Simulation summary

amorphous SiO2 with 4.1 OH per 100 Å² of surface, reaction O-H* + Hf(OtBu)4 → O-Hf(OtBu)3* + tBuOH (Hf(OtBu)4 = tetrakis(tert-butoxo)hafnium) at a full inhibitor layer of acetic acid (bound by AcOH + OH* → C2H3O2* + H2O; 3.4 per nm²), less one molecule per cell,, surface cell area 1.45 nm², p = 10 Pa by transition-state theory on optB88-vdW//r2SCAN+rVV10 (remark: not checked against measurements; an unconfirmed saddle; one patch of a glass that a learned potential made; the separated products may be too high; the slab has a lower form; with estimated vibrations) → lg(r_net / s⁻¹) per site, competing pathways excluded, T = 150 °C 4.1, lg(r_net / s⁻¹) per site, competing pathways excluded, T = 250 °C 4.0, lg(r_net / s⁻¹) per site, competing pathways excluded, T = 350 °C 3.5
clean Ru(0001), reaction HfCl4 → HfCl3* + Cl* at a full inhibitor layer of bis(dimethylamino)dimethylsilane (bound by SiMe2(NMe2)2 → SiC6H17N2* + ½ H2; 1.9 per nm²), surface cell area 1.57 nm², p = 10 Pa by transition-state theory on rev-vdW-DF2//r2SCAN+rVV10 (remark: not checked against measurements; an unconfirmed saddle; the inhibitors move aside, over an unknown barrier; the product can fall back, so it assumes a further step that takes 1 s; with estimated vibrations) → lg(r_net / s⁻¹) per site, competing pathways excluded, T = 150 °C -1.1, lg(r_net / s⁻¹) per site, competing pathways excluded, T = 250 °C -3.4, lg(r_net / s⁻¹) per site, competing pathways excluded, T = 350 °C -4.9
clean W(110), reaction [C5H7O2]* + HfCpCl3 → Cl* + [C5H7O2]Hf(C5H5)Cl2* (HfCpCl3 = trichloro(cyclopentadienyl)hafnium) at a full inhibitor layer of acetylacetone (enol) (bound by Hacac → C5H7O2* + ½ H2; 2.7 per nm²), surface cell area 1.48 nm², p = 10 Pa by transition-state theory on r2SCAN+rVV10 (remark: not checked against measurements; from a constrained structure, not a true saddle; the product can fall back, so it assumes a further step that takes 1 s; with estimated vibrations) → lg(r_net / s⁻¹) per site, competing pathways excluded, T = 150 °C -18.3, lg(r_net / s⁻¹) per site, competing pathways excluded, T = 250 °C -15.8, lg(r_net / s⁻¹) per site, competing pathways excluded, T = 350 °C -15.6
amorphous Si3N4 with 4.3 NH2 and 4.3 NH per nm², reaction N-H* + HfCl4 → N-HfCl3* + HCl at a full inhibitor layer of HCOOH (bound by HCOOH + NH2* → CHO2* + NH3; 4.3 per nm²), 1.16 nm² cell, gas at 10 Pa by transition-state theory on optB88-vdW//r2SCAN+rVV10 (remark: not checked against measurements; its edge-sharing tetrahedra may be unusually reactive; one patch of a glass that a learned potential made; the slab has a lower form; with estimated vibrations) → lg(r_net / s⁻¹) per site, competing pathways excluded, T = 150 °C -7.2, lg(r_net / s⁻¹) per site, competing pathways excluded, T = 250 °C -3.3, lg(r_net / s⁻¹) per site, competing pathways excluded, T = 350 °C -1.1
amorphous HfO2 with 6.7 OH per 100 Å² of surface, reaction OH* + toluidine → C7H8N* + H2O (toluidine = p-toluidine), surface cell area 1.19 nm², p = 10 Pa by transition-state theory on rev-vdW-DF2//r2SCAN+rVV10 (remark: this method missed its lab check on sticking probabilities; one patch of a glass that a learned potential made; with estimated vibrations) → lg(r_net / s⁻¹) per site, competing pathways excluded, T = 150 °C -5.3, lg(r_net / s⁻¹) per site, competing pathways excluded, T = 250 °C -3.8, lg(r_net / s⁻¹) per site, competing pathways excluded, T = 350 °C -2.9, lg(r_net / s⁻¹) per site, competing pathways excluded, T = 450 °C -2.3
amorphous Al2O3 with 7.2 OH per 100 Å² of surface, reaction [C6H6N]* + Mo(PhEt)2 → [C6H6N]Mo(PhEt)* + PhEt (Mo(PhEt)2 = bis(ethylbenzene)molybdenum) at a full inhibitor layer of aniline (bound by aniline + OH* → C6H6N* + H2O; 4.5 per nm²), less one molecule per cell,, surface cell area 1.11 nm², p = 10 Pa by transition-state theory on HSE06-D3(BJ)//r2SCAN+rVV10 (remark: not checked against measurements; from a constrained structure, not a true saddle; one patch of a glass that a learned potential made; the constraint may raise the top; the slab has a lower form; with estimated vibrations) → lg(r_net / s⁻¹) per site, competing pathways excluded, T = 150 °C -39.7, lg(r_net / s⁻¹) per site, competing pathways excluded, T = 250 °C -32.5, lg(r_net / s⁻¹) per site, competing pathways excluded, T = 350 °C -27.7